{"formula": "F-43m phase of BAs with Mg-for-B substitution at 3.12% of the B positions (doping level 1.1×10²¹ cm⁻³)", "case": "neutral dopants in a periodic supercell, undoped r2SCAN lattice parameters, without SOC", "xc": "DFT (r2SCAN)", "remark": "the same calculation in HSE06 missed its lab check", "calculated bandgap shift upon doping, measured between the host-like band edges [eV]": -0.178}
{"formula": "F-43m phase of AlP with Zn-for-Al substitution at 6.25% of the Al positions (doping level 1.5×10²¹ cm⁻³)", "case": "neutral dopants in a periodic supercell, undoped r2SCAN lattice parameters, without SOC", "xc": "TASK on r²SCAN geometries", "remark": "the same calculation in HSE06 missed its lab check", "calculated bandgap shift upon doping, measured between the host-like band edges [eV]": -0.066}